Within DFT-r2SCAN, Dy3 Ga1 Te2 (C2/m, monoclinic) is found to have a density of 7.96 g/cc, a decomposition energy (negative if stable) of 13 meV/atom and a density of states at the Fermi level of 0.22 per eV per atom. Sc2ZrCd (P4/mmm) was studied in DFT-r2SCAN, where its density equals 5.33 g/cc, its decomposition energy (negative if stable) equals 10 meV/atom, its cohesive energy per atom equals 3.87 eV/atom and its density of states at the Fermi level equals 0.99 per eV per atom. Within DFT-r2SCAN, Cu1 Pd1 S2 (Pmna, orthorhombic) is found to have a density of 5.30 g/cc, a decomposition energy (negative if stable) of 35 meV/atom, a cohesive energy per atom of 3.82 eV/atom and a density of states at the Fermi level of 0.29 per eV per atom. Within r²SCAN+rVV10, HgPb2Sb2 (R-3m) is found to have a density of 9.61 g/cc, a decomposition energy (negative if stable) of 96 meV/atom, a cohesive energy per atom of 2.44 eV/atom and a density of states at the Fermi level of 0.50 per eV per atom.